Calculated properties

Within PBEsol on HSE06 geometries, a Mo substitutional on Si (Mo(Si)) in 4H-silicon carbide [P63mc, no. 186] (4H polytype, q = 0, S = 1, Si(k) site, ≈C_3v) is found to have a total spin population on the C atoms of 0.29 electrons, a total spin population on the Mo atoms of 1.40 electrons and a total spin population on the Si atoms of 0.31 electrons.